Computed values

Q: What does r2SCAN give for substitutional Ga on the Mg site in MgNi₂O₄ in I4₁/amd (1/4 substitution)?
A: The net spin moment of the cell is 9 μB and the largest spin moment on one atom is 1.078 μB.

Q: What does r²SCAN+rVV10 give for Pd₂AuCu₃ (110) in P4/mmm (4.3 Å thick film)?
A: The calculated band gap is 0.0 eV.

Q: What does PBEsol give for MnAuCuAl in F4̄3m?
A: The volume is 14 Å³ per atom.

Q: What does HSE06 give for CrMoAs₂ (010) in Pmc2₁ (6.2 Å thick film)?
A: The calculated band gap is 0.0 eV.

Task: estimate the r²SCAN+D3(BJ) result for 4H-silver (112̄0) in P6₃/mmc (8.6 Å thick film) (remark: doubtful).
Answer: density of states within about 0.2 eV of the Fermi level 0.133 states/eV per atom

Q: What does HSE06 give for ordered K₀.₅Na₀.₅LiS in P4mm?
A: The calculated widest gap near the Fermi level is 3.689 eV and the calculated gap between filled and empty levels is 3.689 eV.

Q: What does PBEsol give for honeycomb layered Na₃SbCo₂O₆ (010) (4.5 Å thick film)?
A: The net moment is 0.5 μB per atom.

Q: What does vdW-DF3-opt1 give for Pb substituting for In (site 2 of 2) in CdIn2Se4 in Fmm2 (1 in 8) (remark: doubtful: it includes the strain energy of another functional's geometry)?
A: The substitution energy is 1.2 eV.

Q: What does PBEsol give for BaY₃Ru in P6₃/mmc?
A: The density of states within about 0.2 eV of the Fermi level is 0.922 states/eV per atom, the shear modulus (Hill average) is 21.77 GPa, the Young's modulus (Hill average) is 52.99 GPa, the elastic constant C11 is 59.96 GPa, the elastic constant C12 is 19.03 GPa and the elastic constant C13 is 13.15 GPa.

Q: What does HSE06 give for a (100)-oriented film of InAl₂P₂As (approximately 8 Å thick, indexed in the unit cell of the ordered structure)?
A: The calculated smallest direct gap is 2.423 eV.

Task: estimate the HISS+SOC result for a (100)-oriented film of BaPdSn₃ (roughly 10 Å in thickness, outermost Pd sites occupied by Ni).
Answer: work function 3.9 eV

Task: estimate the r2SCAN result for AgCuGa₄ (101) in P4/mmm (6.8 Å thick film).
Answer: mean distance to the nearest neighbour 2.473 Å, distance between the film's outermost nuclei 5.001 Å and shortest distance between two atoms 2.417 Å